Calculated properties

Calculations on MnAl (space group Pm-3m) with r2SCAN meta-GGA (remark: doubtful) yield a cell volume per atom of 14 Å³/atom.
Calculations on Hf5Mn4Cu (space group P4/mmm) with r2SCAN meta-GGA (remark: doubtful) yield an enthalpy of formation of 0.0 eV/atom.
With r2SCAN meta-GGA, we obtain for Hf3GeC2 (space group P63/mmc) a density of states within about 0.4 eV of the Fermi energy of 0.258 states/eV per atom.
Calculations on Zr2MnIr2CoAl2 (space group P-4m2) with r2SCAN meta-GGA yield a density of states within about 0.2 eV of the Fermi energy of 0.413 states/eV per atom, a spin polarisation in the vicinity of the Fermi level of 45.71 % and a largest atomic spin magnetic moment of 3.945 μ_B.
With r2SCAN meta-GGA, we obtain for Mg2CoAl (space group P63/mmc) (on the lattice of Mg2PtAl) a nearest-neighbor distance averaged over all atoms of 2.679 angstrom and a mean Co-site bond distance (CN = 11) of 2.789 angstrom.
Calculations on C3H9ClSi (space group P21/m) (+1% biaxial strain in the (100) plane) with rVV10 (remark: doubtful) yield a hole effective mass (harmonic mean over directions) of 1.962 m_0.
With mBJ, we obtain for Ta4Ir5Sb5 (space group I-4) a hole effective mass (harmonic mean over directions) of 0.760 m_0.
With rev-vdW-DF2, we obtain for HfZrSnSe6 (space group P312) (remark: without LO-TO splitting) a top zone-centre optical mode of 228 cm⁻¹.